Simulation summary

When bulk RbBr (rocksalt, Fm-3m) is measured, the band gap is 7.4 eV. According to PBE0@PBE, the (1 1 0) face of B1 rubidium bromide (thickness t = 12.4 Å) has a calculated minimum direct band gap of 5.583 eV.
Experiment gives bulk GeO2 (rutile, P42/mnm) a band gap of 4.68 eV. According to HSE06@PBE, the (001) surface of GeO2 (Pa-3) (9.5 Å film) has a calculated minimum direct band gap of 3.641 eV.
According to HSE06, a (010)-oriented film of silicon dioxide (roughly 9 Å in thickness, outermost O sites occupied by Se) has a calculated minimum direct band gap of 1.731 eV.
At the HSE06 level, monoclinic ordered In0.8Al0.2Sb (Cm) shows a calculated minimum direct band gap of 0.639 eV.